Simulation summary

r²SCAN gives a Zn atom (bonded to 4 O at 1.91 to 2.12 Å) in amorphous mixed oxide of indium, gallium and zinc in the atomic proportions 2:1:1 (melt-quench model no. 8, without defects) (remark: such values missed their lab check; a learned potential made the glass; the sign means little, as η is near 1) a ⁶⁷Zn quadrupolar coupling constant C_Q of -22.3 MHz and an asymmetry η_Q of the quadrupole coupling tensor of 0.94.

LAK on r2SCAN geometries gives a Zn atom (bonded to 4 O; 2.73 Å from the defect) at an O vacancy (charge +2; the missing O was bonded to 2 In and 2 Zn; nearest metals In at 2.1 Å, In at 2.2 Å, Zn at 2.4 Å, Zn at 2.7 Å and Zn at 3.3 Å) in a-In-Zn-O (cation ratio In:Zn = 1:1) (remark: such values missed their lab check; a learned potential made the glass) a ⁶⁷Zn quadrupolar coupling constant C_Q of -33.0 MHz.

HSE06 on r2SCAN geometries gives a Zn atom (bonded to 5 O; 2.95 Å from the defect) at interstitial H (charge -1; as a hydroxyl; nearest metals Zn at 2.5 Å, In at 2.6 Å, In at 2.6 Å, Ga at 2.6 Å and In at 2.9 Å) in amorphous mixed oxide of indium, gallium and zinc in the atomic proportions 3:1:1 (remark: such values missed their lab check; a learned potential made the glass; metals trap two of the electrons, and in HSE06 such forms are almost never as stable as charge +1; includes a lasting rearrangement of the glass) a ⁶⁷Zn quadrupolar coupling constant C_Q of -22.6 MHz.

HSE06 on r2SCAN geometries predicts that a Zn atom (bonded to 4 O; 3.74 Å from the defect) at an O vacancy with one H 2.1 Å away (charge -1; as H on metal; the missing O was bonded to 1 Ga and 2 Zn; the metals nearest to the vacant site are Ga at 1.4 Å, Zn at 1.7 Å, Zn at 1.7 Å, Zn at 2.9 Å and Ga at 3.2 Å) in a-Ga-Zn-O (cation ratio Ga:Zn = 1:5) (remark: such values missed their lab check; a learned potential made the glass; metals trap two of the electrons, and in HSE06 such forms are almost never as stable as charge +1) has a ⁶⁷Zn quadrupolar coupling constant C_Q of 31.7 MHz.

r²SCAN predicts that a Zn atom (bonded to 4 O; 2.83 Å from the defect) at an O vacancy holding one H (charge +1; as H on metal; the missing O was bonded to 2 In and 1 Zn; nearest metals Zn at 2.0 Å, In at 2.1 Å, In at 2.5 Å, Zn at 2.8 Å and Zn at 3.2 Å) in a-In-Zn-O (cation ratio In:Zn = 1:5) (remark: such values missed their lab check; a learned potential made the glass) has a ⁶⁷Zn quadrupolar coupling constant C_Q of 14.9 MHz and an asymmetry η_Q of the quadrupole coupling tensor of 0.67.

r²SCAN gives a Zn atom (bonded to 4 O at 1.87 to 2.45 Å) in a-Ga-Zn-O (cation ratio Ga:Zn = 1:2) (melt-quench model no. 5, without defects) (remark: such values missed their lab check; a learned potential made the glass) a ⁶⁷Zn quadrupolar coupling constant C_Q of 48.9 MHz and an asymmetry η_Q of the quadrupole coupling tensor of 0.28.

LAK on r2SCAN geometries predicts that a Zn atom (bonded to 4 O; to 5 O without the defect; 3.64 Å from the defect) at interstitial H (charge -1; as a hydroxyl; nearest metals In at 2.6 Å, Ga at 2.6 Å, In at 2.7 Å, Ga at 2.8 Å and In at 2.8 Å) in amorphous mixed oxide of indium, gallium and zinc in the atomic proportions 2:3:1 (remark: such values missed their lab check; a learned potential made the glass; metals trap two of the electrons, and in HSE06 such forms are almost never as stable as charge +1; includes a lasting rearrangement of the glass) has a ⁶⁷Zn quadrupolar coupling constant C_Q of -26.0 MHz.

HSE06 on r2SCAN geometries predicts that a Zn atom (bonded to 4 O; 2.40 Å from the defect) at interstitial H (charge +1; as a hydroxyl; nearest metals Zn at 2.3 Å, Zn at 2.4 Å, Zn at 2.6 Å, In at 2.8 Å and Zn at 3.0 Å) in amorphous mixed oxide of indium, gallium and zinc in the atomic proportions 5:1:3 (remark: such values missed their lab check; a learned potential made the glass) has a ⁶⁷Zn quadrupolar coupling constant C_Q of 20.4 MHz.

r²SCAN gives a Zn atom (bonded to 4 O; 3.66 Å from the defect) at an O vacancy with one H 4.2 Å away (charge -1; as H on metal; the missing O was bonded to 2 In and 2 Zn; the metals nearest to the vacant site are In at 1.6 Å, Zn at 2.0 Å, Zn at 2.5 Å, In at 3.1 Å and Zn at 3.3 Å) in a-In-Zn-O (cation ratio In:Zn = 1:2) (remark: such values missed their lab check; a learned potential made the glass; it may ionize in a larger cell; metals trap two of the electrons, and in HSE06 such forms are almost never as stable as charge +1; the sign means little, as η is near 1) a ⁶⁷Zn quadrupolar coupling constant C_Q of 21.8 MHz and an asymmetry η_Q of the quadrupole coupling tensor of 0.99.

r²SCAN predicts that a Zn atom (bonded to 4 O; 3.39 Å from the defect) at interstitial H (charge -1; as H on metal; nearest metals In at 1.8 Å, Ga at 2.0 Å, Zn at 2.0 Å, Ga at 2.8 Å and Ga at 3.1 Å) in amorphous mixed oxide of indium, gallium and zinc in the atomic proportions 3:2:1 (remark: such values missed their lab check; a learned potential made the glass; usually not the lowest form at this charge) has a ⁶⁷Zn quadrupolar coupling constant C_Q of 32.8 MHz and an asymmetry η_Q of the quadrupole coupling tensor of 0.82.

LAK on r2SCAN geometries gives a Zn atom (bonded to 4 O; 2.25 Å from the defect) at two interstitial H from a split H2 (charge 0; as one H on metal and a hydroxyl; the metals nearest to either H are Zn at 1.7 Å, Zn at 1.8 Å, Zn at 2.2 Å, In at 2.6 Å and In at 2.8 Å) in amorphous mixed oxide of indium, gallium and zinc in the atomic proportions 2:1:3 (remark: such values missed their lab check; a learned potential made the glass) a ⁶⁷Zn quadrupolar coupling constant C_Q of 14.7 MHz.

HSE06 on r2SCAN geometries gives a Zn atom (bonded to 4 O at 1.91 to 1.97 Å) in a-In-Zn-O (cation ratio In:Zn = 1:3) (melt-quench model no. 7, without defects) (remark: such values missed their lab check; a learned potential made the glass) a ⁶⁷Zn quadrupolar coupling constant C_Q of -16.2 MHz.

HSE06 on r2SCAN geometries predicts that a Zn atom (bonded to 4 O; 3.88 Å from the defect) at interstitial H (charge -1; as H on metal; nearest metals Zn at 1.6 Å, Zn at 1.9 Å, In at 2.0 Å, Zn at 2.2 Å and In at 3.4 Å) in amorphous mixed oxide of indium, gallium and zinc in the atomic proportions 5:1:6 (remark: such values missed their lab check; a learned potential made the glass; usually not the lowest form at this charge) has a ⁶⁷Zn quadrupolar coupling constant C_Q of -10.2 MHz.

LAK on r2SCAN geometries gives a Zn atom (bonded to 5 O; 2.56 Å from the defect) at interstitial H (charge -1; as a hydroxyl; nearest metals Ga at 2.5 Å, Zn at 2.5 Å, Zn at 2.6 Å, Ga at 2.7 Å and In at 2.9 Å) in amorphous In-Ga-Zn oxide (In:Ga:Zn = 1:3:2) (remark: such values missed their lab check; a learned potential made the glass; metals trap two of the electrons, and in HSE06 such forms are almost never as stable as charge +1; includes a lasting rearrangement of the glass) a ⁶⁷Zn quadrupolar coupling constant C_Q of -16.6 MHz.

HSE06 on r2SCAN geometries predicts that a Zn atom (bonded to 5 O; 3.79 Å from the defect) at an O vacancy holding one H (charge -1; as H on metal; the missing O was bonded to 3 Ga; nearest metals Ga at 1.6 Å, Ga at 1.7 Å, Ga at 2.1 Å, Ga at 3.2 Å and Ga at 3.6 Å) in amorphous Ga-Zn oxide (Ga:Zn = 5:1) (remark: such values missed their lab check; a learned potential made the glass; metals trap two of the electrons) has a ⁶⁷Zn quadrupolar coupling constant C_Q of -10.2 MHz.

LAK on r2SCAN geometries predicts that a Zn atom (bonded to 4 O; 3.26 Å from the defect) at an O vacancy holding one H (charge +1; as H on metal; the missing O was bonded to 2 In and 2 Zn; nearest metals In at 1.9 Å, Zn at 2.0 Å, Zn at 2.2 Å, In at 3.0 Å and Ga at 3.0 Å) in amorphous mixed oxide of indium, gallium and zinc in the atomic proportions 1:1:4 (remark: such values missed their lab check; a learned potential made the glass) has a ⁶⁷Zn quadrupolar coupling constant C_Q of 39.5 MHz.